Compound & Symmetry & Method & Formation energy per atom [eV per atom] & expt. \\
\hline
Hf$_2$Pt$_2$SnGe & Pmn2$_1$ & r2SCAN+rVV10 & -0.82 & - \\
CsBO$_2$ & R-3c & DFT-r2SCAN & -2.43 & formation enthalpy = -972 kJ/mol (298 K) \\